{"formula": "SrCa(CO₃)₂", "sg": "Pmc2₁, #26", "xc": "r2SCAN+rVV10", "shear modulus of elasticity [GPa]": 36, "elastic modulus [GPa]": 93}
{"formula": "RhAl2", "sg": "Fd-3m", "xc": "r2SCAN meta-GGA", "shear modulus of elasticity [GPa]": 65, "elastic modulus [GPa]": 169}
{"formula": "LiFeOF₂", "sg": "C2/c, #15", "xc": "r2SCAN+U", "shear modulus of elasticity [GPa]": 34, "elastic modulus [GPa]": 91}
{"formula": "Ca₄As₂S", "sg": "I4̄2d, #122", "xc": "r2SCAN+rVV10", "shear modulus of elasticity [GPa]": 31, "elastic modulus [GPa]": 78}
{"formula": "ZnPtTeO₆", "sg": "P3̄1c, #163", "xc": "r2SCAN+rVV10", "shear modulus of elasticity [GPa]": 68, "elastic modulus [GPa]": 178}
{"formula": "CuV₂O₆ (copper vanadium oxide)", "sg": "P1̄, #2", "xc": "r2SCAN meta-GGA", "shear modulus of elasticity [GPa]": 30, "elastic modulus [GPa]": 72}
{"formula": "Mg₆Ge₂Si", "sg": "Immm, #71", "xc": "r2SCAN meta-GGA", "shear modulus of elasticity [GPa]": 50, "elastic modulus [GPa]": 116}
{"formula": "hexagonal CaAl₂O₄", "xc": "r2SCAN meta-GGA", "shear modulus of elasticity [GPa]": 46, "elastic modulus [GPa]": 117}
{"formula": "Be₂(BO₃)F", "sg": "R3̄c, #167", "xc": "r2SCAN meta-GGA", "shear modulus of elasticity [GPa]": 57, "elastic modulus [GPa]": 149}
{"formula": "Y₆MoO₁₂ (yttrium molybdenum oxide)", "sg": "R3̄, #148", "xc": "r2SCAN meta-GGA", "shear modulus of elasticity [GPa]": 71, "elastic modulus [GPa]": 185}
{"formula": "Cs2Na2B10O17", "sg": "C2/c", "xc": "r2SCAN+rVV10", "shear modulus of elasticity [GPa]": 27, "elastic modulus [GPa]": 67}
{"formula": "Th", "sg": "Fm-3m", "case": "no spin", "xc": "r2SCAN meta-GGA", "shear modulus of elasticity [GPa]": 41.5, "elastic modulus [GPa]": 99.8, "measured": "Th (Fm-3m): shear modulus 27 GPa, Young's modulus 71 GPa (298 K)"}